Computed values

8-formula-unit BaTiO₃ perovskite supercell with 4 Ca substituted for Ba and 4 Zr for Ti, single quasirandom atomic arrangement, relaxed to σ_ij = 0; LDA (remark: not checked against measurements; the perovskite cell's tilts and polarity may come from its cation order); energy of formation from the perovskites, 0.5 BaTiO₃ + 0.5 CaZrO₃ 203.1 meV per formula unit